Crystal & Space group & System & Functional & Surface energy per unit area [J/m^2] \\
\hline
Sr₂Al₃Si & Pmm2 & (010) surface & r²SCAN & 0.95 \\
YPt₂Zn₄ & P4₂/mnm & (100) surface & r²SCAN & 1.21 \\
Ba₃LaH₈ & Pm3̄m & (111) surface & r²SCAN & 0.36 \\
Zr₂CoCuSn₂ & P3m1 & (011̄2) surface & r²SCAN & 1.61 \\
silicon monoselenide & Pnma & (011) surface & r2SCAN+rVV10 & 0.18 \\
GdHg₃ & P6₃/mmc & (303̄1) surface & PBEsol & 0.80 \\
Zr3S4 & Cmmm & (201) surface & r²SCAN & 0.61 \\
ScHf₅N₅ & C2/m & (010) surface & r²SCAN & 1.68 \\
ScHf4NbSi4 & P4/m & (211) surface & r²SCAN & 2.07 \\
CoGaGe & Pnma & (101) surface, no spin & r²SCAN & 0.92 \\
HfTaNb₁₄ & Cmmm & (111) surface & r²SCAN & 2.19 \\
ureyite (NaCrSi₂O₆) & - & (110) surface & r2SCAN+U & 1.18 \\
LaIr₃Ge₂ & P6/mmm & (202̄1) surface & r²SCAN & 1.40 \\
B1 scandium nitride & - & (100) surface & r²SCAN & 1.36 \\
NbMoC & Fdd2 & (101) surface & r²SCAN & 2.64 \\
lithium calcium germanate & I4̄2m & (001) surface & r²SCAN & 0.94 \\
merwinite (tricalcium magnesium disilicate) & - & (001) surface & r²SCAN & 1.21 \\
TcNi & I41/amd & (111) surface, no spin & r²SCAN & 2.85 \\
LiSi2N3 & Cmc21 & (110) surface & r²SCAN & 1.86 \\
Y3N2 & R-3m & (01-18) surface & r²SCAN & 1.09 \\
Ti₂CrRh & P4/mmm & (100) surface & r²SCAN & 2.50 \\
Cu6I5Br & Cm & (20-1) surface & r2SCAN+rVV10 & 0.31 \\
Sr₂AuIn₅ & Cmcm & (111) surface & r²SCAN & 0.62 \\
nickel metasilicate & C2/c & (010) surface & r2SCAN+U & 1.22 \\
ilmenite-type zinc metatitanate & R3̄ & (0001) surface & r2SCAN+U+rVV10 & 0.94 \\
Ti₄VGe₃ & I4/mcm & (110) surface & r²SCAN & 2.05 \\
Ba₂SnS₄ & P2₁/c & (010) surface & r²SCAN & 0.34 \\
Au₅Tl & P6/mmm & (101̄1) surface & r²SCAN & 0.73 \\
LaPd₂GeSb & P4/nmm & (100) surface & r²SCAN & 1.08 \\
HfVO4 & C2/m & (110) surface & r²SCAN & 0.92 \\
La2Ni2Ge & Immm & (010) surface, no spin & r²SCAN & 0.90 \\
Cu₂ZnCl₄ & I4̄2m & (110) surface & r²SCAN & 0.19 \\